First-principles data

aniline adsorbed on bare TaC(100), coverage 0.78 per nm², intact | vdW-DF2 | length of the shortest adsorbate-to-surface N-Ta bond: 2.49 angstrom